DFT results

tetragonal niobium trialuminide (I4/mmm), D022 structure, in uniaxial strain normal to (100), lateral lattice held | DFT-r2SCAN (remark: past the first instability in r2SCAN) | length of the most stretched Al–Al bond at 18% tensile strain 2.965 angstrom | length of the most stretched Al–Al bond at 21% tensile strain 3.009 angstrom | length of the most stretched Al–Al bond at 24% tensile strain 3.054 angstrom | length of the most stretched Al–Al bond at 27% tensile strain 3.099 angstrom | length of the most stretched Al–Al bond at 30% tensile strain 3.144 angstrom